We ran PET-OMAD-S (machine-learned potential) on Nb3Au2 intermetallic (space group #139) and found that its formation energy per atom is -0.19 eV per atom.

When Sc3Pt2Al intermetallic (space group #71) is calculated with r2SCAN meta-GGA, the formation energy per atom is -1.11 eV per atom.